crystal	symmetry	case	method	remark	result
Fe3PbGe2	No. 187	-	r²SCAN	-	E_form 0.2 eV atom⁻¹
Na2Ca2PAs	No. 99	-	r²SCAN	-	theoretical E_g^dir 1.863 eV
Au2Al2SeS3	No. 8	-	WC	-	electron effective mass m* 0.52 m_0
SrMg2Sb2	No. 139	on the lattice of SrMg2Bi2	r²SCAN	-	median energy of optical transitions 3.408 eV
Ta10NiIr	No. 2	-	GGA-PBEsol	-	polycrystalline shear wave velocity 2.172 km/s; Θ_D (elastic) 283.8 K
HfZrGe2O8	No. 65	-	r²SCAN+SOC	-	electron effective mass m* 0.39 m_0
PdGeTe4	No. 10	-	r²SCAN+rVV10	-	E_form -0.1 eV atom⁻¹
CrWCu2Al2	P4mm	-	BEEF-vdW	-	mean atomic volume 14 Å³ per atom
CdZn3SeTe3	No. 160	-	r²SCAN+D4	-	hole effective mass m_h* harmonically averaged over directions 0.242 m_0
InYAl	No. 194	-	r²SCAN	-	mass per unit volume 5.548 g/cm^3; average nearest-neighbor distance ⟨d_NN⟩ 2.887 angstrom; a 4.679 angstrom; length of lattice vector c 7.283 angstrom; average nearest-neighbor distance at the 3-coordinate In site 2.702 angstrom
Li5AuO4	No. 12	-	r²SCAN+D3(BJ)	-	theoretical electronic band gap 2.4 eV
Mg4PtCu	No. 97	-	BLYP	-	E_form -0.5 eV atom⁻¹
In3TeIS	No. 156	-	GGA-PBEsol	-	ρλ figure of merit for basal-plane transport 46.89 10⁻¹⁶ Ω m²; ρ_0 × λ (∥ c) 42.02 10⁻¹⁶ Ω m²; Poisson's ratio (Voigt–Reuss–Hill average) 0.377; polycrystalline longitudinal sound velocity 2.785 km/s; polycrystalline shear wave velocity 1.238 km/s; Θ_D (elastic) 135.3 K
cubic perovskite CsYbCl3	-	-	r²SCAN	doubtful	ε_s 10
Rb2Pt	No. 225	-	LDA	without LO-TO splitting	highest-frequency Γ mode without LO–TO splitting 89 cm^-1
Ba2AuAs	No. 225	-	LDA	-	theoretical E_g^dir 0.735 eV
PbAt2	P63mc	-1.2% uniaxial strain along [11-20]	CAM-B3LYP	-	theoretical E_g^dir 4.525 eV
V2Al	Cmcm	+3% biaxial strain in the (010) plane, other dimensions held	GAM	-	density of electronic states g(E) within roughly 0.2 eV on either side of the Fermi level 1.049 states/eV per atom; total energy per atom referenced to zero strain 24.44 meV per atom; average of the two in-plane principal stresses (tension taken as positive) 9.323 GPa
Zr4Fe4AlGa	C2/m	-	GGA-PBEsol	-	theoretical electronic band gap 0.0 eV
Ti2AlSn	No. 119	-	HSE	-	lowest optical phonon frequency at Γ (imaginary shown as negative) 150.6 cm^-1
AgZn2AlS4	No. 121	-	r²SCAN+D4	-	ε_s 8
TiNb2Pt	No. 40	-	r²SCAN	-	E_form -0.6 eV atom⁻¹
Zr4GeSi	No. 97	-4.5% biaxial strain in the (100) plane, other dimensions held	GGA-PBEsol	-	lowest optical phonon frequency at Γ (imaginary shown as negative) 144.7 cm^-1
In2SiSTe2	P3m1	-	GGA-PBEsol	doubtful: it relaxed to a cell whose proportions differ from the given one's by over 8%; without LO-TO splitting	highest-frequency Γ mode without LO–TO splitting 235 cm^-1